First-principles data

C15H7NO3S (P-1) by r²SCAN+rVV10 → hole effective mass at 30° from the normal to the ac plane 5.1 m₀, hole effective mass along a direction 9° from [011] 8.6 m₀, hole effective mass at 9 degrees from the direction perpendicular to the bc plane 23 m₀
CuPO3 (R-3) by r²SCAN → c-axis hole effective mass 12 m₀
C16H28N2O10PtS4 (P-1) by r²SCAN+rVV10 → hole eff. mass (a direction) 3.3 m₀
C11H16NO5P (P21) by r²SCAN+rVV10 → b-axis hole effective mass 1.4 m₀